{"compound": "Mo2PtNi", "space_group": "P4/mmm", "method": "r²SCAN+rVV10", "atomic volume [Å³ per atom]": 14.0}